Computed values

1. fourth transition state in the aqueous cleavage of the Si-N bond of Si(OPO(OH)2)(OH)2-NHSiH3 (a cluster model of nitride in phosphoric acid) by HF with H3PO4, 3 further explicit waters, etchant at 1 mol/L, its parts already together, associative path; at this point: Si-N breaks: B3LYP-D4/C-PCM length of the Si–N bond to the leaving group 2.462 Å, modulus of the imaginary frequency ω<sub>i</sub> 168 cm-1
2. fourth transition state in the aqueous cleavage of the Si-N bond of SiF2-NH in the ring SiF2NH(SiH2NH)2 (a cluster model of silicon nitride) by water (helped by H3PO4), 3 further explicit waters, etchant at 1 mol/L, associative path; at this point: 2 H transfers: B3LYP-D4/C-PCM length of the Si–N bond to the leaving group 1.806 Å, modulus of the imaginary frequency ω<sub>i</sub> 593 cm-1
3. first transition state of the Si-N bond-breaking wet-etch reaction between aqueous HF and Si(NH<sub>2</sub>)<sub>3</sub>-NH<sub>2</sub> (SiN_x cluster model), 2 further explicit waters, etchant at 1 mol/L, associative path; at this point: Si-F forms: B3LYP-D4/C-PCM length of the Si–N bond to the leaving group 1.732 Å, modulus of the imaginary frequency ω<sub>i</sub> 160 cm-1, length of the forming Si–F bond 2.292 Å, ∠(incoming group···central atom–leaving group) 177 deg
4. the fourth transition state in the aqueous cleavage of the Si-N bond of SiF3-NHSiF3 (a cluster model of silicon nitride) by F⁻, 3 further explicit waters, etchant at 1 mol/L, associative path; at this point: Si-N breaks: B3LYP-D4/C-PCM length of the Si–N bond to the leaving group 2.885 Å, modulus of the imaginary frequency ω<sub>i</sub> 52 cm-1
5. fourth transition state in the aqueous cleavage of the Si-N bond of Si(OSi(OH)3)(OH)2-NHSiH3 (a cluster model of nitride with silica on it) by F⁻ with NH4⁺, 3 further explicit waters, etchant at 1 mol/L, its parts already together, associative path; at this point: Si-N breaks: B3LYP-D4/C-PCM length of the Si–N bond to the leaving group 2.322 Å, modulus of the imaginary frequency ω<sub>i</sub> 143 cm-1
6. the first intermediate in the aqueous cleavage of the Si-N bond of Si(NHSiH3)(NH2)2-NH2 (a cluster model of silicon nitride) by water (helped by NH3), 3 further explicit waters, etchant at 1 mol/L, associative path; at this point: adduct: B3LYP-D4/C-PCM length of the Si–N bond to the leaving group 1.870 Å, Si–O bond distance (new bond) 1.847 Å, ∠(new ligand–central atom–leaving group) 176 deg
7. the fourth transition state in the aqueous cleavage of the Si-N bond of Si(OSiH3)(NH2)2-NHSiH3 (a cluster model of silicon oxynitride) by H3PO4 with H3O⁺, 3 further explicit waters, etchant at 1 mol/L, its parts already together, associative path; at this point: Si-O breaks: B3LYP-D4/C-PCM length of the Si–N bond to the leaving group 1.715 Å, modulus of the imaginary frequency ω<sub>i</sub> 47 cm-1
8. the third transition state in the aqueous cleavage of the Si-N bond of SiH(OH)2-NHSiH3 (a cluster model of silicon nitride) by F⁻ with NH4⁺, 3 further explicit waters, etchant at 1 mol/L, its parts already together, associative path; at this point: Si-N breaks and H transfer: B3LYP-D4/C-PCM length of the Si–N bond to the leaving group 2.117 Å, modulus of the imaginary frequency ω<sub>i</sub> 749 cm-1